DFT results

Q: What does SOGGA give for HfTa$_{2}$N (space group P4/nmm, No. 129)?
A: The electronic DOS in a window of about ±0.2 eV centered on the Fermi energy is 0.659 states/eV per atom.

Q: What does DFT-LDA give for a neutral Li-on-K antisite defect in KLiMgO$_{2}$ (space group C2/m, No. 12) (pure-element reservoirs, 30-atom supercell) (remark: doubtful: it includes the strain energy of another functional's geometry)?
A: The defect formation enthalpy ΔH$_{f}$ is 0.07 eV.

Task: estimate the HSE06 hybrid DFT result for Cu$_{2}$CdSiS$_{2}$Te$_{2}$ (space group Fmm2, No. 42).
Answer: ΔH$_{f}$ -0.43 eV/atom

Q: What does DFT-LDA give for an isolated sheet of CoI$_{3}$ (space group R$\bar{3}$, No. 148) (1-layer slab) (remark: doubtful: it includes the strain energy of another functional's geometry)?
A: The ΔH$_{f}$ is -0.49 eV/atom.

Task: estimate the r2SCAN meta-GGA result for the (1 0 0) face of FrCdP (space group P4/nmm, No. 129) (15.7 Å slab).
Answer: ionization energy 2.95 eV

Task: estimate the HISS result for tau-manganese aluminum (space group P4/mmm, No. 123).
Answer: electronic DOS in a window of about ±0.4 eV centered on the Fermi energy 0.340 states/eV per atom, spin polarisation of the electronic states near the Fermi level -14.98 % and maximum local spin moment 4.305 μ_B
In the lab, MnAl (τ, P4/mmm) shows an ordered moment of 1.94 μB (for Mn).

Task: estimate the DFT (PBEsol) result for the (0 0 1) face of K$_{2}$VBr$_{6}$ (space group C2/m, No. 12) (5.9 Å slab).
Answer: work function Φ 5.46 eV

Task: estimate the HSE06 hybrid DFT result for the (1 1 0) face of Ni$_{2}$MoGe$_{3}$ (space group Pmc2$_{1}$, No. 26) (9.8 Å slab).
Answer: theoretical band gap 0.00 eV

Q: What does HSE06 hybrid DFT give for a neutral S monovacancy (next to 1 Cd and 3 Zn) in CdZn$_{2}$S$_{3}$ (space group R3m, No. 160) (pure-element reservoirs, 24-atom supercell) (remark: doubtful: it includes the strain energy of another functional's geometry)?
A: The defect formation enthalpy ΔH$_{f}$ is 3.57 eV.

Q: What does DFT (PBEsol) give for In$_{2}$GaAlS$_{6}$ (space group C2/c, No. 15)?
A: The theoretical widest DOS gap near the Fermi level E$_{F}$ is 1.260 eV and the theoretical highest occupied to lowest unoccupied eigenvalue gap is 1.260 eV.

Task: estimate the DFT-LDA result for K substituting for Sr (site 1 of 2) in Sr$_{3}$SbO$_{6}$ (space group R$\bar{3}$, No. 148) (1-in-12 replacement) (remark: doubtful: the average over energy may be far from the value at the Fermi level itself, and can even change the other way).
Answer: electronic DOS in a window of about ±0.4 eV centered on the Fermi energy 0.843 states/eV per atom

Task: estimate the HSE06 hybrid DFT result for a neutral Ag monovacancy in SrYAgSe$_{3}$ (space group C2/m, No. 12) (pure-element reservoirs, 36-atom supercell) (remark: doubtful: it includes the strain energy of another functional's geometry).
Answer: defect formation enthalpy ΔH$_{f}$ 1.10 eV

Q: What does DFT (PBEsol) give for the (0 0 1) face of β-bismuth ferrite (5.4 Å slab) (remark: not the ground state)?
A: The E$_{surf}$ is 0.50 J/m².

Task: estimate the r2SCAN+SOC result for a neutral H interstitial defect in BaIrGa$_{2}$ (space group P6$_{3}$/mmc, No. 194) (pure-element reservoirs, 32-atom supercell).
Answer: defect formation enthalpy ΔH$_{f}$ -0.54 eV

Q: What does HISS+SOC give for a (100)-oriented slab of ScZrIn (ca. 8 Å thick, outermost indium exchanged for gallium)?
A: The electronic DOS in a window of about ±0.2 eV centered on the Fermi energy is 0.740 states/eV per atom.

Task: estimate the DFT-LDA result for the (1 0 0) face of V$_{8}$Ni (space group I4/mmm, No. 139) (17.4 Å slab) (remark: doubtful: the cells may be in different spin or electronic states, so their differences needn't come from the stated change).
Answer: electronic DOS in a window of about ±0.2 eV centered on the Fermi energy 1.290 states/eV per atom